According to WC, VNbC2 in P-6m2 (at 5 GPa) has a density of states within about 0.2 eV of the Fermi level of 0.819 states/eV per atom, a mean Fermi velocity of 2.861 10⁵ m/s, a spin polarisation near the Fermi level of 0.88 % and a largest spin moment on one atom of 0.397 μB.